1. tetragonal tungstic oxide (P4/nmm), point defect F_O (next to 1 W), -0.8% biaxial strain in the (001) plane, 1/24 doping: LDA calculated maximum gap around the Fermi energy 0.662 eV, calculated energy gap between occupied and unoccupied states 0.000 eV [experiment: undoped WO3 (P21/c): band gap 2.8 eV (approximate)]
2. PdPt2SeS5, 2D form: GGA-PBE (remark: doubtful) CBM depth below vacuum 4.85 eV
3. SrCu2Sb2(100) surface (P4/nmm), 6.8 Å thick film: r²SCAN work function Φ 4.16 eV
4. ordered Si0.5Ge0.5O2 (Cmmm), point defect V_O (q = 0) (next to 1 Ge and 2 Si), pure-element reservoirs, 24-atom supercell: SevenNet-0 (machine-learned potential) formation energy E_f 4.59 eV
5. ordered GeTe0.25S0.75, 2D form: MACE-MPA-0 (machine-learned potential) E_f -0.17 eV/atom
6. ordered Cd0.25Mg0.5Zn0.25Se0.5Te0.5 (Cmm2): GGA-PBE bulk modulus 41 GPa
7. 1T-HfSe2 (P-3m1), sheet, 1 layer: LAK valence band maximum below the vacuum level 5.86 eV
8. Cu, (111) film, about 8 Å thick, with Fe for the outermost Cu: GGA-PBE work function Φ 5.13 eV